HSE03 run on perovskite rubidium calcium hydride, biaxially strained by +0.8% in the (001) plane finished: effective mass of electrons = 0.49 m_0
mTASK run on NaP3O4Br2 (Amm2) finished: effective mass of electrons = 0.45 m_0
HSE06 run on Cu2HgTiS4 (I-42m), +2.25% uniaxial strain along [100] finished: effective mass of electrons = 0.65 m_0
rVV10 run on C14H12Br4 (P-1), at a pressure of 1 GPa finished: effective mass of electrons = 0.88 m_0